compound & space group & system & theory & remark & result \\
\hline
3C-SiC & F-43m & Zn on C's site, charge +1, 3 unpaired electrons, no free-carrier scattering, 1e20 defects/cm³ & PBEsol (partly with r2SCAN force constants) + T-matrix and Boltzmann transport & the same calculation in r2SCAN missed its lab check on dopants that give free carriers; leaves out scattering by the defect's spin or reorientation; from a small supercell, whose images affect the defect strongly & mean phonon-defect scattering rate from the mass change alone (2 THz) 0.31 ns⁻¹; mean phonon-defect scattering rate from the mass change alone (3 THz) 2.1 ns⁻¹; mean phonon-defect scattering rate from the mass change alone (4 THz) 9.9 ns⁻¹; mean phonon-defect scattering rate from the mass change alone (6 THz) 150 ns⁻¹; mean phonon-defect scattering rate from the mass change alone (8 THz) 95 ns⁻¹; mean phonon-defect scattering rate from the mass change alone (12 THz) 59 ns⁻¹ \\
zinc-blende GaAs & - & substitutional sodium on the gallium site (NaGa), charge -2, no free-carrier scattering, 1e20 defects/cm³ & PBEsol (partly with r2SCAN force constants) + T-matrix and Boltzmann transport & the same calculation in r2SCAN missed its lab check on dopants that give free carriers; rough, as an atom is too loosely held to be harmonic & mean phonon-defect scattering rate from the mass change alone (0.5 THz) 0.0060 ns⁻¹; mean phonon-defect scattering rate from the mass change alone (1 THz) 0.11 ns⁻¹; mean phonon-defect scattering rate from the mass change alone (1.5 THz) 0.83 ns⁻¹; mean phonon-defect scattering rate from the mass change alone (2 THz) 5.0 ns⁻¹; mean phonon-defect scattering rate from the mass change alone (3 THz) 29 ns⁻¹; mean phonon-defect scattering rate from the mass change alone (4 THz) 4.9 ns⁻¹ \\
c-BP & - & substitutional oxygen on the phosphorus site (OP), charge +1, no free-carrier scattering, 1e20 defects/cm³ & r2SCAN + T-matrix and Boltzmann transport & this method missed its lab check on dopants that give free carriers & mean phonon-defect scattering rate from the mass change alone (1.5 THz) 0.0079 ns⁻¹; mean phonon-defect scattering rate from the mass change alone (2 THz) 0.025 ns⁻¹; mean phonon-defect scattering rate from the mass change alone (3 THz) 0.13 ns⁻¹; mean phonon-defect scattering rate from the mass change alone (4 THz) 0.42 ns⁻¹; mean phonon-defect scattering rate from the mass change alone (6 THz) 2.5 ns⁻¹; mean phonon-defect scattering rate from the mass change alone (8 THz) 12 ns⁻¹ \\
wurtzite AlN & - & substitutional selenium on the nitrogen site (SeN), charge -1, no free-carrier scattering, 1e20 defects/cm³ & PBEsol (partly with r2SCAN force constants) + T-matrix and Boltzmann transport & the same calculation in r2SCAN missed its lab check on dopants that give free carriers & mean phonon-defect scattering rate from the mass change alone (2 THz) 0.96 ns⁻¹; mean phonon-defect scattering rate from the mass change alone (3 THz) 6.9 ns⁻¹; mean phonon-defect scattering rate from the mass change alone (4 THz) 40 ns⁻¹; mean phonon-defect scattering rate from the mass change alone (6 THz) 160 ns⁻¹; mean phonon-defect scattering rate from the mass change alone (8 THz) 61 ns⁻¹; mean phonon-defect scattering rate from the mass change alone (12 THz) 100 ns⁻¹ \\
zinc-blende InAs & F-43m & Ge on As's site, charge -1, no free-carrier scattering, 1e20 defects/cm³ & HSE06 (partly with r2SCAN force constants) + T-matrix and Boltzmann transport & the same calculation in r2SCAN missed its lab check on dopants that give free carriers; the change in the bonds probably reaches beyond the atoms calculated & mean phonon-defect scattering rate from the mass change alone (0.5 THz) 2.2e-05 ns⁻¹; mean phonon-defect scattering rate from the mass change alone (1 THz) 0.00052 ns⁻¹; mean phonon-defect scattering rate from the mass change alone (1.5 THz) 0.0071 ns⁻¹; mean phonon-defect scattering rate from the mass change alone (2 THz) 0.0096 ns⁻¹ \\
β-Ga$_2$O$_3$ & C2/m, #12 & substitutional antimony on the gallium site (SbGa), octahedral Ga site, neutral, 1e20 defects/cm³ & r2SCAN + T-matrix and Boltzmann transport & this method missed its lab check; the longest shear waves are probably too slow & mean phonon-defect scattering rate from the mass change alone (1 THz) 0.048 ns⁻¹ \\
bixbyite In$_2$O$_3$ & - & substitutional germanium on the indium site (GeIn), S6-symmetric In site, charge +1, no free-carrier scattering, 1e20 defects/cm³ & PBEsol (partly with r2SCAN force constants) + T-matrix and Boltzmann transport & the same calculation in r2SCAN missed its lab check on dopants that give free carriers & mean phonon-defect scattering rate from the mass change alone (0.5 THz) 0.0023 ns⁻¹; mean phonon-defect scattering rate from the mass change alone (1 THz) 0.036 ns⁻¹; mean phonon-defect scattering rate from the mass change alone (1.5 THz) 0.19 ns⁻¹; mean phonon-defect scattering rate from the mass change alone (2 THz) 0.67 ns⁻¹; mean phonon-defect scattering rate from the mass change alone (3 THz) 7.5 ns⁻¹; mean phonon-defect scattering rate from the mass change alone (4 THz) 14 ns⁻¹ \\
α-Al2O3 & R-3c & Co on Al's site, charge -1, 3 unpaired electrons, no free-carrier scattering, 1e20 defects/cm³ & HSE06 (partly with r2SCAN force constants) + T-matrix and Boltzmann transport & the same calculation in r2SCAN missed its lab check on dopants that give free carriers; leaves out scattering by the defect's spin or reorientation & mean phonon-defect scattering rate from the mass change alone (2 THz) 0.12 ns⁻¹; mean phonon-defect scattering rate from the mass change alone (3 THz) 0.73 ns⁻¹; mean phonon-defect scattering rate from the mass change alone (4 THz) 3.3 ns⁻¹; mean phonon-defect scattering rate from the mass change alone (6 THz) 58 ns⁻¹; mean phonon-defect scattering rate from the mass change alone (8 THz) 76 ns⁻¹; mean phonon-defect scattering rate from the mass change alone (12 THz) 34 ns⁻¹ \\
c-BN & - & substitutional arsenic on the boron site (AsB), neutral, 1e20 defects/cm³ & r2SCAN + T-matrix and Boltzmann transport & this method missed its lab check & mean phonon-defect scattering rate from the mass change alone (3 THz) 0.75 ns⁻¹; mean phonon-defect scattering rate from the mass change alone (4 THz) 3.1 ns⁻¹; mean phonon-defect scattering rate from the mass change alone (6 THz) 41 ns⁻¹; mean phonon-defect scattering rate from the mass change alone (8 THz) 500 ns⁻¹; mean phonon-defect scattering rate from the mass change alone (12 THz) 100 ns⁻¹; mean phonon-defect scattering rate from the mass change alone (16 THz) 63 ns⁻¹ \\
ZnInGaO4 & R3m & Sn on Zn's site, ordered model, charge +2, no free-carrier scattering, 1e20 defects/cm³ & PBEsol (partly with r2SCAN force constants) + T-matrix and Boltzmann transport & the same calculation in r2SCAN missed its lab check on dopants that give free carriers; the real, disordered material conducts heat much less well & mean phonon-defect scattering rate from the mass change alone (0.5 THz) 0.0038 ns⁻¹; mean phonon-defect scattering rate from the mass change alone (1 THz) 0.073 ns⁻¹; mean phonon-defect scattering rate from the mass change alone (1.5 THz) 0.50 ns⁻¹; mean phonon-defect scattering rate from the mass change alone (2 THz) 3.6 ns⁻¹; mean phonon-defect scattering rate from the mass change alone (3 THz) 36 ns⁻¹; mean phonon-defect scattering rate from the mass change alone (4 THz) 29 ns⁻¹ \\
diamond-cubic Ge & - & oxygen on a lattice site (OGe), charge -1, 1 unpaired electron, O relaxed off the site, like an interstitial beside a vacancy, no free-carrier scattering, 1e20 defects/cm³ & r2SCAN + T-matrix and Boltzmann transport & this method missed its lab check on dopants that give free carriers; leaves out scattering by the defect's spin or reorientation; rough, as an atom is too loosely held to be harmonic & mean phonon-defect scattering rate from the mass change alone (0.5 THz) 0.0064 ns⁻¹; mean phonon-defect scattering rate from the mass change alone (1 THz) 0.11 ns⁻¹; mean phonon-defect scattering rate from the mass change alone (1.5 THz) 0.61 ns⁻¹; mean phonon-defect scattering rate from the mass change alone (2 THz) 3.6 ns⁻¹; mean phonon-defect scattering rate from the mass change alone (3 THz) 23 ns⁻¹; mean phonon-defect scattering rate from the mass change alone (4 THz) 32 ns⁻¹ \\
C & Fd-3m & Ru on C's site, neutral, 1e20 defects/cm³ & HSE06 (partly with r2SCAN force constants) + T-matrix and Boltzmann transport & the same calculation in r2SCAN missed its lab check; from a small supercell, whose images affect the defect strongly & mean phonon-defect scattering rate from the mass change alone (4 THz) 3.6 ns⁻¹; mean phonon-defect scattering rate from the mass change alone (6 THz) 44 ns⁻¹; mean phonon-defect scattering rate from the mass change alone (8 THz) 680 ns⁻¹; mean phonon-defect scattering rate from the mass change alone (12 THz) 140 ns⁻¹; mean phonon-defect scattering rate from the mass change alone (16 THz) 65 ns⁻¹; mean phonon-defect scattering rate from the mass change alone (24 THz) 75 ns⁻¹ \\
zinc-blende Ge$_{0.5}$Si$_{0.5}$ & F$\bar{4}$3m, #216 & substitutional calcium on the silicon site (CaSi), ordered model, charge -2, Ca relaxed off the site, no free-carrier scattering, 1e20 defects/cm³ & r2SCAN + T-matrix and Boltzmann transport & this method missed its lab check on dopants that give free carriers; the real, disordered material conducts heat much less well & mean phonon-defect scattering rate from the mass change alone (0.5 THz) 0.00026 ns⁻¹; mean phonon-defect scattering rate from the mass change alone (1 THz) 0.0045 ns⁻¹; mean phonon-defect scattering rate from the mass change alone (1.5 THz) 0.027 ns⁻¹; mean phonon-defect scattering rate from the mass change alone (2 THz) 0.12 ns⁻¹; mean phonon-defect scattering rate from the mass change alone (3 THz) 1.5 ns⁻¹; mean phonon-defect scattering rate from the mass change alone (4 THz) 1.2 ns⁻¹ \\
zinc-blende AlAs & F-43m & Ti on Al's site, charge +1, no free-carrier scattering, 1e20 defects/cm³ & r2SCAN + T-matrix and Boltzmann transport & this method missed its lab check on dopants that give free carriers & mean phonon-defect scattering rate from the mass change alone (0.5 THz) 0.0012 ns⁻¹; mean phonon-defect scattering rate from the mass change alone (1 THz) 0.023 ns⁻¹; mean phonon-defect scattering rate from the mass change alone (1.5 THz) 0.15 ns⁻¹; mean phonon-defect scattering rate from the mass change alone (2 THz) 0.80 ns⁻¹; mean phonon-defect scattering rate from the mass change alone (3 THz) 6.9 ns⁻¹; mean phonon-defect scattering rate from the mass change alone (4 THz) 4.5 ns⁻¹ \\
wurtzite ZnO & - & substitutional tantalum on the zinc site (TaZn), charge +3, no free-carrier scattering, 1e20 defects/cm³ & r2SCAN + T-matrix and Boltzmann transport & this method missed its lab check on dopants that give free carriers & mean phonon-defect scattering rate from the mass change alone (1.5 THz) 6.9 ns⁻¹; mean phonon-defect scattering rate from the mass change alone (2 THz) 57 ns⁻¹; mean phonon-defect scattering rate from the mass change alone (3 THz) 29 ns⁻¹; mean phonon-defect scattering rate from the mass change alone (4 THz) 25 ns⁻¹ \\